r²SCAN+D3(BJ)-ATM predicts that substitutional carbon on the phosphorus site (CP) in Li5PS [P4/mmm] (sublattice concentration 1/8) has a net spin moment of the cell of 1 μB and a largest spin moment on one atom of 0.478 μB. PBEsol+SOC gives a neutral Mg vacancy (next to 3 S and 1 Se) in Mg2Cd2S3Se [Cm] (32-atom cell) (remark: doubtful: the moment doesn't fit the electron count, so bands are partly filled on this k-mesh) a net spin moment of the cell of 1.773 μB, a largest spin moment on one atom of 0.277 μB and a largest orbital moment on one atom, in size of 0.024 μB. HLE16 predicts that Hf substituting for Sc (site 2 of 2) in Sc2TiVO6 [R3] (25% Hf) (remark: not the ground state) has a net spin moment of the cell of 7 μB and a largest spin moment on one atom of 2.731 μB. r²SCAN+rVV10 predicts that a neutral arsenic vacancy defect (VAs) in BaMnAs2O8 [C2/m] (calculated in a cell of 36 atoms) (remark: not the ground state; doubtful) has a net spin moment of the cell of 8 μB and a largest spin moment on one atom of 2.870 μB. r²SCAN+rVV10 gives a neutral Cl vacancy (5-fold site) in Rb2TaSCl5 [I4mm] (36-atom cell) (remark: doubtful) a net spin moment of the cell of 0.500 μB and a largest spin moment on one atom of 0.369 μB. PBEsol predicts that substitutional fluorine on the oxygen site (FO) in Sr3NiPbO6 [R-3c] (sublattice concentration 1/24) has a net spin moment of the cell of 8.924 μB and a largest spin moment on one atom of 1.539 μB. r²SCAN+D3(BJ) predicts that substitutional chlorine on the oxygen site (ClO) (site 3 of 4) in shortite Na2Ca2C3O9 (dopant: Cl, 2.78%) has a net spin moment of the cell of 1 μB and a largest spin moment on one atom of 0.220 μB. PBEsol gives substitutional nickel on the copper site (NiCu) in Pd5AuCu2 [I4/mmm] (sublattice concentration 1/8) (remark: doubtful) a net spin moment of the cell of 0.526 μB. vdW-DF2 predicts that Ba substituting for Rb in Rb2VF4 [I4/mmm] (1 in 8) (remark: doubtful) has a net spin moment of the cell of 0.014 μB and a largest spin moment on one atom of 2.691 μB. r2SCAN predicts that a neutral O vacancy (site 1 of 3) in Sr2CuP2O8 [C2/m] (26-atom cell) (remark: not the ground state) has a net spin moment of the cell of 2 μB and a largest spin moment on one atom of 0.642 μB. r2SCAN predicts that substitutional scandium on the titanium site (ScTi) in ilmenite NiTiO3 (sublattice concentration 1/8) (remark: not the ground state) has a net spin moment of the cell of 15 μB and a largest spin moment on one atom of 1.643 μB. rVV10 predicts that substitutional palladium on the copper site (PdCu) in CuSiO3 [Pmma] (sublattice concentration 1/6) (remark: not the ground state) has a net spin moment of the cell of 5 μB and a largest spin moment on one atom of 0.666 μB. r2SCAN gives P substituting for Se in Be3ZnS3Se [R3m] (1 in 4) (remark: doubtful: the moment doesn't fit the electron count, so bands are partly filled on this k-mesh) a net spin moment of the cell of 0.558 μB and a largest spin moment on one atom of 0.144 μB. r2SCAN gives a neutral magnesium vacancy defect (VMg) in MgHfO3 [R-3] (calculated in a cell of 70 atoms) a net spin moment of the cell of 2 μB and a largest spin moment on one atom of 0.385 μB. AM05 gives Y substituting for Ca in RbCaH3 [Pm-3m] (25% Y) (remark: doubtful: the moment doesn't fit the electron count, so bands are partly filled on this k-mesh) a net spin moment of the cell of 0.726 μB and a largest spin moment on one atom of 0.251 μB. r²SCAN+rVV10 gives Ni substituting for Ta in Ba3SrTa2O9 [P-3m1] (1 in 4) a net spin moment of the cell of 1 μB and a largest spin moment on one atom of 0.223 μB.